With r2SCAN, we obtain for a Ga atom (bonded to 4 O; 3.33 Å from the defect) at an O vacancy holding one H (charge -1; as H on metal; the missing O was bonded to 1 In and 2 Ga; nearest metals Ga at 1.7 Å, In at 1.8 Å, Ga at 2.3 Å, Ga at 3.2 Å and Ga at 3.3 Å) in amorphous phase of In-Ga-Zn-O with 1:4:1 cation stoichiometry (remark: such values missed their lab check; a learned potential made the glass; metals trap two of the electrons, and in HSE06 such forms are almost never as stable as charge +1) a ⁷¹Ga quadrupolar coupling constant C_Q of 18.2 MHz and an asymmetry parameter η of the electric field gradient tensor of 0.56.
With HSE06 on r2SCAN geometries, we obtain for a Ga atom (bonded to 4 O and 1 H; to 4 O without the defect; 1.87 Å from the defect) at an O vacancy holding two H (charge 0; as two H on metals; the missing O was bonded to 3 In and 1 Zn; nearest metals Zn at 2.1 Å, In at 2.2 Å, In at 2.3 Å, In at 2.5 Å and Zn at 3.1 Å) in amorphous phase of In-Ga-Zn-O with 4:2:3 cation stoichiometry (remark: such values missed their lab check; a learned potential made the glass) a ⁷¹Ga quadrupolar coupling constant C_Q of -7.5 MHz.
Calculations on a Ga atom (bonded to 4 O; 3.77 Å from the defect) at an O vacancy (charge +2; the missing O was bonded to 1 Ga and 3 Zn; nearest metals Zn at 2.0 Å, Zn at 2.3 Å, Zn at 2.5 Å, Ga at 3.2 Å and Ga at 3.2 Å) in amorphous Ga-Zn oxide (Ga:Zn = 1:1) with HSE06 on r2SCAN geometries (remark: such values missed their lab check; a learned potential made the glass; includes a lasting rearrangement of the glass) yield a ⁷¹Ga quadrupolar coupling constant C_Q of -26.4 MHz.
Calculations on a Ga atom (bonded to 4 O; 3.17 Å from the defect) at interstitial H (charge -1; as a hydroxyl; nearest metals Ga at 2.3 Å, Zn at 2.3 Å, In at 2.6 Å, Ga at 2.8 Å and Ga at 3.0 Å) in amorphous In-Ga-Zn oxide (In:Ga:Zn = 1:2:1) with LAK on r2SCAN geometries (remark: such values missed their lab check; a learned potential made the glass; it may ionize in a larger cell; metals trap two of the electrons, and in HSE06 such forms are almost never as stable as charge +1) yield a ⁷¹Ga quadrupolar coupling constant C_Q of 14.5 MHz.
With HSE06 on r2SCAN geometries, we obtain for a Ga atom (bonded to 4 O; 2.65 Å from the defect) at an O vacancy (charge +2; the missing O was bonded to 3 Ga; nearest metals Ga at 2.1 Å, Ga at 2.6 Å, Ga at 2.7 Å, Ga at 3.1 Å and Ga at 3.4 Å) in non-crystalline In-Ga oxide of metal composition In:Ga = 1:5 (remark: such values missed their lab check; a learned potential made the glass; includes a lasting rearrangement of the glass) a ⁷¹Ga quadrupolar coupling constant C_Q of 15.1 MHz.
Calculations on a Ga atom (bonded to 4 O at 1.82 to 1.83 Å) in Ga2O3 in the amorphous state (defect-free, melt-quenched sample 3) with LAK on r2SCAN geometries (remark: such values missed their lab check; a learned potential made the glass) yield a ⁷¹Ga quadrupolar coupling constant C_Q of -7.5 MHz.
With HSE06 on r2SCAN geometries, we obtain for a Ga atom (bonded to 4 O at 1.81 to 1.88 Å) in amorphous phase of In-Ga-Zn-O with 2:2:1 cation stoichiometry (defect-free, melt-quenched sample 3) (remark: such values missed their lab check; a learned potential made the glass) a ⁷¹Ga quadrupolar coupling constant C_Q of -22.8 MHz.
With HSE06 on r2SCAN geometries, we obtain for a Ga atom (bonded to 4 O; 3.33 Å from the defect) at an O vacancy holding two H (charge +2; as one H on metal and a hydroxyl; the missing O was bonded to 1 In, 1 Ga and 1 Zn; nearest metals Ga at 1.8 Å, In at 2.1 Å, Zn at 2.6 Å, Ga at 3.1 Å and Zn at 3.8 Å) in low-density amorphous structure of InGaZnO4 at 4.75 grams per cubic centimetre (remark: such values missed their lab check; a learned potential made the glass) a ⁷¹Ga quadrupolar coupling constant C_Q of -10.5 MHz.
Calculations on a Ga atom (bonded to 5 O; 3.49 Å from the defect) at an O vacancy (charge 0; the missing O was bonded to 1 In and 2 Ga; nearest metals Ga at 1.6 Å, Ga at 1.7 Å, In at 2.2 Å, In at 3.3 Å and Ga at 3.5 Å) in non-crystalline In-Ga oxide of metal composition In:Ga = 1:2 with HSE06 on r2SCAN geometries (remark: such values missed their lab check; a learned potential made the glass) yield a ⁷¹Ga quadrupolar coupling constant C_Q of -10.3 MHz.
Calculations on a Ga atom (bonded to 4 O; 3.86 Å from the defect) at an O vacancy (charge +2; the missing O was bonded to 2 In and 1 Ga; nearest metals In at 2.0 Å, In at 2.4 Å, Ga at 2.6 Å, Ga at 3.0 Å and Ga at 3.4 Å) in amorphous In-Ga-Zn oxide (In:Ga:Zn = 3:2:1) with LAK on r2SCAN geometries (remark: such values missed their lab check; a learned potential made the glass; the sign means little, as η is near 1) yield a ⁷¹Ga quadrupolar coupling constant C_Q of -28.9 MHz.
Calculations on a Ga atom (bonded to 4 O; 2.81 Å from the defect) at an O vacancy holding one H (charge +1; as H on metal; the missing O was bonded to 2 In, 1 Ga and 1 Zn; nearest metals Zn at 1.8 Å, In at 2.0 Å, In at 2.1 Å, Ga at 2.8 Å and Ga at 3.5 Å) in amorphous phase of In-Ga-Zn-O with 3:1:2 cation stoichiometry with LAK on r2SCAN geometries (remark: such values missed their lab check; a learned potential made the glass; the sign means little, as η is near 1) yield a ⁷¹Ga quadrupolar coupling constant C_Q of -14.0 MHz.
Calculations on a Ga atom (bonded to 5 O at 1.82 to 2.16 Å) in non-crystalline Ga-Zn oxide of metal composition Ga:Zn = 2:1 (defect-free, melt-quenched sample 1) with LAK on r2SCAN geometries (remark: such values missed their lab check; a learned potential made the glass; the sign means little, as η is near 1) yield a ⁷¹Ga quadrupolar coupling constant C_Q of -21.3 MHz.
Calculations on a Ga atom (bonded to 5 O; 3.26 Å from the defect) at interstitial H (charge +1; as a hydroxyl; nearest metals Ga at 2.3 Å, Ga at 2.5 Å, Zn at 2.7 Å, Ga at 3.3 Å and In at 3.3 Å) in amorphous phase of In-Ga-Zn-O with 2:1:2 cation stoichiometry with r2SCAN (remark: such values missed their lab check; a learned potential made the glass; includes a lasting rearrangement of the glass) yield a ⁷¹Ga quadrupolar coupling constant C_Q of 25.4 MHz and an asymmetry parameter η of the electric field gradient tensor of 0.74.
Calculations on a Ga atom (bonded to 4 O at 1.83 to 1.90 Å) in amorphous In-Ga-Zn oxide (In:Ga:Zn = 5:1:3) (defect-free, quenched sample 2) with r2SCAN with semicore states (remark: such values missed their lab check; a learned potential made the glass) yield a ⁷¹Ga quadrupolar coupling constant C_Q of 18.6 MHz.
Calculations on a Ga atom (bonded to 4 O at 1.83 to 1.91 Å) in amorphous phase of In-Ga-Zn-O with 1:3:2 cation stoichiometry (defect-free, melt-quenched sample 1) with r2SCAN (remark: such values missed their lab check; a learned potential made the glass) yield a ⁷¹Ga quadrupolar coupling constant C_Q of -15.4 MHz and an asymmetry parameter η of the electric field gradient tensor of 0.85.
With HSE06 on r2SCAN geometries, we obtain for a Ga atom (bonded to 4 O; 3.57 Å from the defect) at an O vacancy holding two H (charge +2; as one H on metal and a hydroxyl; the missing O was bonded to 1 Ga and 3 Zn; nearest metals Ga at 1.9 Å, Zn at 1.9 Å, Zn at 2.1 Å, Zn at 2.8 Å and Zn at 3.3 Å) in non-crystalline Ga-Zn oxide of metal composition Ga:Zn = 1:2 (remark: such values missed their lab check; a learned potential made the glass) a ⁷¹Ga quadrupolar coupling constant C_Q of 20.0 MHz.
With r2SCAN, we obtain for a Ga atom (bonded to 4 O at 1.83 to 1.92 Å) in amorphous phase of In-Ga-Zn-O with 2:1:1 cation stoichiometry (defect-free, melt-quenched sample 3) (remark: such values missed their lab check; a learned potential made the glass) a ⁷¹Ga quadrupolar coupling constant C_Q of -18.0 MHz and an asymmetry parameter η of the electric field gradient tensor of 0.85.
With LAK on r2SCAN geometries, we obtain for a Ga atom (neighbours O at 1.80, 1.82, 1.85 and 2.01 Å; nearest metal Zn at 2.87 Å; 2.4 Å from the defect) at interstitial H (charge +1; as a hydroxyl; nearest metals Ga at 2.4 Å, In at 2.6 Å, In at 2.6 Å, Zn at 2.7 Å and Zn at 2.9 Å) in amorphous phase of In-Ga-Zn-O with 1:3:6 cation stoichiometry (remark: such values missed their lab check; a learned potential made the glass) a ⁷¹Ga quadrupolar coupling constant C_Q of 29.8 MHz and an asymmetry parameter η of the electric field gradient tensor of 0.27.
Calculations on a Ga atom (bonded to 5 O at 1.88 to 2.00 Å) in amorphous phase of In-Ga-Zn-O with 3:1:1 cation stoichiometry (defect-free, melt-quenched sample 4) with LAK on r2SCAN geometries (remark: such values missed their lab check; a learned potential made the glass) yield a ⁷¹Ga quadrupolar coupling constant C_Q of -10.4 MHz.